First-principles data

Q: What does r2SCAN with HSE06 band edges give for a substitutional Na impurity at the Si site (NaSi) in α-trisilicon tetranitride (on the 6c site with 4 N neighbours at a mean 1.74 Å, in the growth that favours it most, with chemical potentials relative to the elements of -0.99 eV for Na and -1.6 eV for Si) (remark: not converged with the cell's size; not checked against measurements)?
A: The E$_{form}$ at the VBM (q = +2) is 6.70 eV, the E$_{form}$ at the VBM (q = 0) is 7.07 eV, the E$_{form}$ at the VBM (q = -1) is 8.43 eV, the E$_{form}$ at the VBM (q = -2) is 11.54 eV and the E$_{form}$ (E$_F$ at midgap) is 5.36 eV.

Q: What does RPBE//r2SCAN+rVV10 give for the reaction OH(surface) + 1/2 Cl2(g) → Cl(surface) + 1/2 O2(g) + 1/2 H2(g) on low (α) cristobalite SiO$_2$(101) with 4.9 nm⁻² single silanols, after Cl substitution of 2.5 nm⁻² OH (1.63 nm² cell) (remark: not checked against measurements)?
A: The integral reaction energy at this coverage, averaged from zero coverage is 1.60 eV.

Q: What does LAK on r2SCAN geometries give for an O atom (of a hydroxyl; neighbours Zn at 1.98 Å (which has 4 O), Zn at 2.05 Å (4 O), Zn at 2.06 Å (4 O); H at 0.989 Å; 0.99 Å from the defect) at interstitial H (charge +1; as a hydroxyl; nearest metals Zn at 2.3 Å, Zn at 2.4 Å, Zn at 2.8 Å, In at 2.9 Å and Zn at 2.9 Å) in amorphous indium gallium zinc oxide with an atomic ratio of In:Ga:Zn = 4:2:3 (remark: such values missed their lab check; a learned potential made the glass)?
A: The ¹⁷O quadrupole coupling constant (C_Q) is -5.52 MHz and the asymmetry parameter of the nuclear quadrupole interaction is 0.61.

Q: What does LAK on r2SCAN geometries give for Si3Ge (P-4m2) with Al on 1.56% of the Ge sites (1.9×10²⁰ cm⁻³) (ordered alloy, periodic array of neutral dopants, at the undoped r2SCAN lattice, no spin-orbit coupling) (remark: not checked against measurements)?
A: The VBM shift upon doping, with host-core alignment is 0.047 eV, the Bloch character retained by the valence band edge is 92 %, the projection of the VBM state onto Al is 1.4 %, the dopant-induced CB edge shift (host-core reference) is 0.019 eV, the unfolded spectral weight of the conduction band minimum is 99 % and the Al contribution to the conduction band minimum is 0.3 %.

Task: estimate the optB88-vdW//rev-vdW-DF2 result for SiI2(CH3)2 adsorbed on Cu(111) (remark: the same calculation in rev-vdW-DF2 missed its lab check).
Answer: surface binding energy of the adsorbate, E$_b$ (negative if bound) -0.85 eV and energy of formation from CH$_4$(g), SiH$_4$(g), HI(g) and H$_2$(g) -2.03 eV

Task: estimate the r2SCAN result for a substitutional Al impurity at the N site (Al$_{\mathrm{N}}$) in V$_2$N (divanadium nitride) [P-31m, No. 162] (the lowest of the inequivalent sites, rich limits set by the pure elements or spontaneous vacancies, ignoring other compounds) (remark: not checked against measurements).
Answer: dissolution energy of Al from bulk Al (V-rich) 3.95 eV and dissolution energy of Al from bulk Al (N-rich) 7.23 eV

Q: What does ωB97M-V/C-PCM//B3LYP-D4 with no outer waters and a literature proton hydration energy give for the equilibrium [SbCl$_2$(OH)$_2$]⁻(aq) + H$_2$O ⇌ [SbCl$_2$(OH)$_3$]²⁻(aq) + H⁺(aq) (remark: the same calculation in ωB97M-V/SMD missed its lab check)?
A: The pK_a at 25 °C is 7.2.

Q: What does r2SCAN+rVV10 give for one lead atom on an unsupported, defect-free monolayer of 1T-SnS$_2$ (remark: this method missed its lab check; may not be converged)?
A: The E$_{ads}$ at the most favorable site, referenced to the isolated atom, positive for binding is 2.23 eV and the ΔE at the most stable site vs. bulk Pb is 0.87 eV.